Simulation summary

We ran rev-vdW-DF2 on CH₂CCHC on O-precovered Ru(0001) (9.8 O/nm²) (supercell area of 1.02 nm²) (remark: the layer rearranges into a higher form than its reference, and a lower one may exist) and found that its shortest bond from adsorbate C to surface Ru is 1.99 Å, its longest C-C bond length within the adsorbate is 1.45 Å and its longest C-H bond length within the adsorbate is 1.10 Å.